First-principles data

1. half-Heusler MgCuSn: PET-MAD corrected by r²SCAN, by thermodynamic integration change of volume on melting by a potential corrected by DFT 2.9 %